Calculated properties

layer-ordered wurtzite ZnO with Mg on 50% of cation sites, all in every second (0001) cation layer, no applied stress or strain, modeled with a Zn24Mg24O48 cell
functional: r2SCAN+rVV10
remark: the same calculation in HSE06 missed its lab check
theoretical band-gap energy (counting any defect levels): 2.29 eV

tetragonal Hf0.5Zr0.5O2 in P42/nmc with Gd at 6.25% and Ga at 6.25% of the cation sites and O vacancies at 3.12% of the O sites for charge neutrality, σ = 0, single SQS configuration, Hf14Zr14Gd2Ga2O62
functional: HSE06 hybrid DFT
remark: not checked against measurements; 4f levels left out
theoretical band-gap energy (counting any defect levels): 5.68 eV

wurtzite AlN co-doped with Mg (8.33% of cation sites) and Zr (8.33% of cation sites), (0001) thin film under +1% biaxial strain, one quasirandom Al40Mg4Zr4N48 supercell
functional: r2SCAN meta-GGA
remark: the same calculation in HSE06 missed its lab check
theoretical band-gap energy (counting any defect levels): 2.90 eV

zinc blende GaN, at the equilibrium lattice parameters
functional: HSE06 on r2SCAN+rVV10 geometries
remark: this method missed its lab check
theoretical band-gap energy: 3.07 eV

wurtzite GaN with Si on 18.8% of the cation sites and compensating vacancies on 6.25% of the cation sites, stress-free, one quasi-random Ga36Si9N48 cell
functional: HSE06 hybrid DFT
remark: this method missed its lab check
theoretical band-gap energy (counting any defect levels): 3.04 eV

B1-phase AlN with Sc occupying 45.8% of cation sites, σ = 0, single SQS configuration, Al26Sc22N48
functional: DFT-LDA
remark: the same calculation in HSE06 missed its lab check
theoretical band-gap energy (counting any defect levels): 0.79 eV

polar orthorhombic (Pca21) Hf0.5Zr0.5O2 with Al on 6.25% of the cation sites and compensating vacancies on 1.56% of the O sites, (001) film at +2% biaxial strain, one quasi-random Hf15Zr15Al2O63 cell
functional: HSE06 on r2SCAN+rVV10 geometries
remark: not checked against measurements
theoretical band-gap energy (counting any defect levels): 5.04 eV

non-polar orthorhombic (Pbcn) HfO2 with Ti on 9.38% of the cation sites, stress-free, one quasi-random Hf29Ti3O64 cell
functional: DFT-LDA
remark: not checked against measurements
theoretical band-gap energy (counting any defect levels): 3.63 eV